First-principles data

InAl<sub>4</sub>P<sub>5</sub> (No. 160), 3 GPa by OFR2 => volume 20.6 Å³/atom
Sc<sub>4</sub>PSe<sub>3</sub> (No. 221), -1% equibiaxial strain in (111) by r2SCAN => energy relative to the unstrained cell 1.885 meV/atom, mean in-plane stress, positive in tension -1.542 GPa
Ba2SF2 (P-3m1) by PBEsol => calculated smallest direct gap 3.493 eV
Hg<sub>3</sub>BeSeTe<sub>3</sub> (No. 25) by SOGGA => volume 29.3 Å³/atom
Na<sub>2</sub>MnSnSTe<sub>3</sub> (No. 8) by PBEsol => bulk modulus 23 GPa
Na2MoO2S2 (C2/c) by HISS (remark: doubtful: it relaxed to a cell whose proportions differ from the given one's by over 8%) => lowest optical phonon at the zone centre (negative if imaginary) 48.77 cm⁻¹
MgSiO<sub>3</sub> post-perovskite, -2% uniaxial deformation along [010] by PBEsol => energy relative to the unstrained cell 4.215 meV/atom, uniaxial stress, positive in tension -7.827 GPa
PtRhAl2 (Fm-3m) by TM => energy of formation -0.96 eV/atom